At the r2SCAN level, the (0001) surface of CaAl2Ge2 (P-3m1) (ending in Al over Ge) shows a displacement of surface aluminum atoms away from the middle of the slab of -0.19 Å.